Calculated properties

## Cs2EuF6 in P-3m1, trigonal
r2SCAN results
net magnetization: 0.56 μ_B/atom

## MnZrO3 in P6_3cm, hexagonal
r2SCAN+U results
mean atoms-in-molecules (AIM) charge on Mn: 1.50 e
mean atoms-in-molecules (AIM) charge on Zr: 2.66 e
mean atoms-in-molecules (AIM) charge on O: -1.39 e

## Sc3GeTe2 in C2/c, monoclinic
r2SCAN results
mean atoms-in-molecules (AIM) charge on Sc: 1.58 e
mean atoms-in-molecules (AIM) charge on Ge: -1.99 e
mean atoms-in-molecules (AIM) charge on Te: -1.37 e

## C11H12O5 in Cc
r2SCAN+rVV10 shifted to the HSE06 gap results
refractive index at 589 nm for light polarized along b: 1.65
589 nm refractive index for polarization 41° off the c-axis: 1.65
n (λ = 589 nm, E at 44° to a): 1.79

## C12H12O7 in P-1, triclinic
r2SCAN+rVV10 results
H–O nearest-neighbor distance: 1.01 Å
C–H nearest-neighbor distance: 1.08 Å
C–O nearest-neighbor distance: 1.22 Å
nearest-neighbour spacing d(C–C): 1.38 Å

## C10H16N6S in P-1, triclinic
r2SCAN+rVV10 results
m_h* (4° from b): 12 m_0
hole mass 8° off the ab-plane normal: 28 m_0
m_h* (8° from a): 35 m_0

## Sr2NiAsO6 in Fm-3m
r2SCAN+U results
density: 5.81 g cm⁻³

## LaYRh4In2 in P-6m2, hexagonal
r2SCAN results
CIELAB lightness L*: 81
CIELAB a*: -1
colour coordinate b*: 3
CIELAB chroma C*: 3

## PdIrBr6 in C2/m, monoclinic
r2SCAN+rVV10 results
number of electrons in occupied 4d states per Pd atom: 8.9
occupied Pd 4d band center relative to the Fermi level: -2.23 eV
number of electrons in occupied 5d states per Ir atom: 7.4
occupied Ir 5d band center relative to the Fermi level: -2.80 eV
number of electrons in occupied 4p states per Br atom: 5.2
occupied Br 4p band center relative to the Fermi level: -2.81 eV

## CsBa2NpO5 in Immm, orthorhombic
r2SCAN results
spacing between the uppermost valence band and the next one of like spin: 0.27 eV

## Sr6ZnOs2O12 in C2/m, 189Os Mössbauer spectrum
r2SCAN results
Os Mössbauer isomer shift with respect to the ¹⁸⁹Ir source: -0.15 mm/s

## YZrAu4 in P4/mmm, tetragonal
r2SCAN results
ρ × λ (worst axis): 52.8 ×10⁻¹⁶ Ω m²

## Ba2CaPt4Bi3 in P-4m2, tetragonal
r2SCAN+rVV10 results
mean atoms-in-molecules (AIM) charge on Ba: 1.29 e
mean atoms-in-molecules (AIM) charge on Ca: 1.34 e
mean atoms-in-molecules (AIM) charge on Pt: -1.12 e
mean atoms-in-molecules (AIM) charge on Bi: 0.18 e

## Zr3Fe4As4 in Pm, monoclinic
r2SCAN results
number of electrons in occupied 4d states per Zr atom: 3.2
occupied Zr 4d band center relative to the Fermi level: -2.80 eV
number of electrons in occupied 3d states per Fe atom: 6.7
occupied Fe 3d band center relative to the Fermi level: -2.78 eV
number of electrons in occupied 4s states per As atom: 1.6
occupied As 4s band center relative to the Fermi level: -12.09 eV

## CaCu in R-3m, rhombohedral
r2SCAN+rVV10 results
average volume per atom: 26.2 Å³/atom

## Ir2CrAl in I4/mmm, tetragonal
r2SCAN results
volume-normalised absorption cross-section of a small spherical particle in water over 400–700 nm: 9.2 μm²/μm³
volume-normalised absorption cross-section of a small spherical particle in water over 700–1350 nm: 2.9 μm²/μm³